First-principles data

Na2CoSe2 [Ibam], Au substituting for Co, 1 in 6 / GGA-PBEsol (remark: not the ground state) / lattice parameter along the a axis 6.499 Å / unit-cell edge length b 11.88 Å / length of lattice vector c 5.751 Å / mean distance between the dopant and its 4 nearest neighbours 2.597 Å / ΔV<sub>atom</sub>/V<sub>atom</sub> 1.980 %
Hf2SnSSe5 [Cm], sheet, 1 layer / r²SCAN+D3(BJ) / cleavage energy E<sub>cl</sub> 0.30 J/m²